DFT results

Formula & Space group & System & Method & Result \\
\hline
zincite (ZnO) & - & - & AMSET without the carriers' screening of phonons (r²SCAN's bands fitted to HSE06's, with spin-orbit coupling) & n-type carrier mobility at 900 K computed with AMSET 28 cm² V⁻¹ s⁻¹; maximum n-type power factor at 900 K (AMSET) 3.4 μW/(cm K²); S (AMSET, ne = 10¹⁹ cm⁻³, T = 900 K) -252 μV K⁻¹; zT_max (n-type, 900 K, assumed κ_lat) 0.24; electron mobility μe at 900 K along the second-highest-mobility axis (AMSET) 28 cm² V⁻¹ s⁻¹; Fröhlich scattering rate for electrons in the pristine material at 900 K 210.7 per ps \\
Li6LaAs3 & R-3m & temperature: 900, bands: hse06, carriers: electrons, doping: 19 & AMSET without the carriers' screening of phonons (r²SCAN's bands fitted to HSE06's, with spin-orbit coupling) & n-type carrier mobility at 900 K computed with AMSET 13 cm² V⁻¹ s⁻¹; electron mobility μe at 900 K along the second-highest-mobility axis (AMSET) 17 cm² V⁻¹ s⁻¹; polar optical phonon (POP) fraction of intrinsic electron scattering at 900 K 96 %; Fröhlich scattering rate for electrons in the pristine material at 900 K 279.5 per ps; AMSET carrier mobility at an n-type doping level of 10¹⁹ cm⁻³ and T = 900 K 13 cm² V⁻¹ s⁻¹; AMSET n-type conductivity at 900 K for n = 10¹⁹ cm⁻³ 21 S/cm \\